Computed values

parallel-stacked bilayer InSe halfway between the AbbA BccB and AbbA CaaC stackings, out-of-plane pressure of 4 GPa, stacking labeled bottom to top, anions in uppercase by r2SCAN+rVV10 (remark: not checked against measurements) → energy (enthalpy) relative to AbbA BccB stacking 63.75 meV per unit cell, interlayer gap Δz between the interfacial atomic planes 2.778 Å